First-principles data

formula	symmetry	system	method	remark	result	measured
Fe$_3$Al (triiron aluminide)	P6$_3$/mmc, #194	-	BLYP	-	density of states within about 0.2 eV of the Fermi energy 0.698 states/eV per atom; spin polarisation in the vicinity of the Fermi level -27.43 %; maximum local spin moment 2.218 Bohr magnetons	Fe3Al (D03, Fm-3m): ordered moment 1.46 μB (for Fe, Fe1 site)
Nb$_2$CSe$_2$	R$\bar{3}$m, #166	nanosheet, 3 layers	rVV10	-	density of states within about 0.2 eV of the Fermi energy 0.244 states/eV per atom	-
Ta$_3$Mo$_8$	C2/m, #12	(100)-oriented surface, 11.3 Å film	r2SCAN+rVV10	-	density of states within about 0.2 eV of the Fermi energy 0.738 states/eV per atom	-
Y$_2$SbTe	R$\bar{3}$m, #166	(11$\bar{2}$0)-oriented surface, 8.6 Å film	PBEsol	-	density of states within about 0.2 eV of the Fermi energy 0.593 states/eV per atom	-
MgHf$_5$Ir$_6$	Immm, #71	(001)-oriented surface, 19.6 Å film	HSEsol	-	density of states within about 0.2 eV of the Fermi energy 0.443 states/eV per atom	-
Zr$_6$AuAg	I4/mmm, #139	(100)-oriented surface, 9.0 Å film	r²SCAN	-	density of states within about 0.2 eV of the Fermi energy 1.195 states/eV per atom	-
Ti$_2$NbPd	P4/mmm, #123	(110)-oriented surface, 11.2 Å film	optB86b-vdW	-	density of states within about 0.2 eV of the Fermi energy 1.353 states/eV per atom	-
HfMoO$_4$	Cmmm, #65	(100)-oriented surface, 6.7 Å film	PBEsol	-	density of states within about 0.2 eV of the Fermi energy 0.347 states/eV per atom; maximum local spin moment 0.000 Bohr magnetons	-
SrRhCoSi$_2$	I$\bar{4}$m2, #119	-	r²SCAN	-	density of states within about 0.2 eV of the Fermi energy 0.316 states/eV per atom	-
TaNb$_2$C$_2$	R$\bar{3}$m, #166	(11$\bar{2}$0)-oriented surface, 4.7 Å film	rev-vdW-DF2	-	density of states within about 0.2 eV of the Fermi energy 0.782 states/eV per atom	-
BaFeSi$_3$	I4mm, #107	(100)-oriented surface, 10.6 Å film	r²SCAN	-	density of states within about 0.2 eV of the Fermi energy 0.564 states/eV per atom; spin polarisation in the vicinity of the Fermi level -32.13 %; maximum local spin moment 2.594 Bohr magnetons	-
BaSr$_2$Zn	P4mm, #99	-	HSE06	-	density of states within about 0.2 eV of the Fermi energy 0.898 states/eV per atom	-
NaTmS$_2$	R$\bar{3}$m, #166	(11$\bar{2}$0)-oriented surface, 3.9 Å film	PBEsol	-	density of states within about 0.2 eV of the Fermi energy 1.718 states/eV per atom; spin polarisation in the vicinity of the Fermi level -99.67 %; maximum local spin moment 1.679 Bohr magnetons	-
Cu$_5$Al$_2$Si	I4/mmm, #139	(100)-oriented surface, 9.4 Å film	r²SCAN	doubtful	density of states within about 0.2 eV of the Fermi energy 0.364 states/eV per atom	-
PdPt$_2$Sb$_2$	R$\bar{3}$m, #166	(11$\bar{2}$0)-oriented surface, 8.0 Å film	HSE06	-	density of states within about 0.2 eV of the Fermi energy 0.385 states/eV per atom	-
NbRuP	Pnma, #62	(001)-oriented surface, 14.3 Å film	PBEsol	-	density of states within about 0.2 eV of the Fermi energy 0.607 states/eV per atom	-
PuCl$_3$ (plutonium trichloride)	P6$_3$/m, #176	(0001)-oriented surface, 6.2 Å film	MVS	doubtful	density of states within about 0.2 eV of the Fermi energy 0.468 states/eV per atom; spin polarisation in the vicinity of the Fermi level 100 %	-
CeTiGe	P4/nmm	-	LDA	-	density of states within about 0.2 eV of the Fermi energy 2.585 states/eV per atom; maximum local spin moment 0.000 Bohr magnetons	-
TaCo$_6$Ge$_6$	P6/mmm, #191	(10$\bar{1}$1)-oriented surface, 3.7 Å film	HSE06	-	density of states within about 0.2 eV of the Fermi energy 0.361 states/eV per atom	-
TaPt$_2$S$_2$Se$_4$	Cm, #8	-	r2SCAN+D3(BJ)	-	density of states within about 0.2 eV of the Fermi energy 0.426 states/eV per atom	-
La$_3$Bi$_2$S	P$\bar{3}$m1, #164	(11$\bar{2}$0)-oriented surface, 4.5 Å film	r²SCAN	-	density of states within about 0.2 eV of the Fermi energy 0.472 states/eV per atom	-
CaMnRuSi$_2$	I$\bar{4}$m2, #119	(100)-oriented surface, 7.9 Å film	r²SCAN	-	density of states within about 0.2 eV of the Fermi energy 0.504 states/eV per atom; spin polarisation in the vicinity of the Fermi level -32.83 %; maximum local spin moment 3.713 Bohr magnetons	-
Y3Ru2In	P4/mmm	(110) surface, 9.7 Å film	r²SCAN	-	density of states within about 0.2 eV of the Fermi energy 0.751 states/eV per atom	-
LaPtPdIn	-	(10$\bar{1}$0) surface slab, about 8 Å thick, with Lu for the outermost La	rev-vdW-DF2	-	density of states within about 0.2 eV of the Fermi energy 0.588 states/eV per atom	-
ZrTi$_2$WN$_2$	Amm2, #38	(010)-oriented surface, 3.5 Å film	LDA	-	density of states within about 0.2 eV of the Fermi energy 1.104 states/eV per atom	-
Nb$_3$S$_4$	P$\bar{3}$m1, #164	nanosheet, 2 layers	vdW-DF3-opt2	-	density of states within about 0.2 eV of the Fermi energy 0.302 states/eV per atom	-
Zr$_2$FeSi$_2$	C2/m, #12	-	PBEsol	-	density of states within about 0.2 eV of the Fermi energy 0.555 states/eV per atom; polycrystalline shear modulus in the Voigt-Reuss-Hill approximation 105.7 GPa; aggregate Young's modulus Y (VRH) 262.4 GPa; Poisson's ratio (Voigt–Reuss–Hill average) 0.242; polycrystalline longitudinal elastic wave velocity v$_l$ 7.056 km s⁻¹; aggregate shear-wave velocity V$_S$ 4.118 km s⁻¹	-
Au$_3$Cu$_2$	C2/m, #12	(001)-oriented surface, 4.5 Å film	optB88-vdW	doubtful: the k-mesh, or the interpolation on it, may be too coarse	density of states within about 0.2 eV of the Fermi energy 0.275 states/eV per atom	-
HfNbCSn	-	(10$\bar{1}$0) surface slab, about 8 Å thick, with Al for the outermost Sn	HISS	-	density of states within about 0.2 eV of the Fermi energy 0.554 states/eV per atom	-
Sc$_2$Cu$_2$Bi	P4/mbm, #127	-	r2SCAN+SOC	-	density of states within about 0.2 eV of the Fermi energy 0.383 states/eV per atom	-
L12 uranium trialuminide	-	(111)-oriented surface, 4.9 Å film	PBEsol	not the ground state	density of states within about 0.2 eV of the Fermi energy 1.768 states/eV per atom; spin polarisation in the vicinity of the Fermi level 48.06 %	-
La6InSn2	P-62m	(10-10) surface, 22.6 Å film	LDA	-	density of states within about 0.2 eV of the Fermi energy 1.452 states/eV per atom	-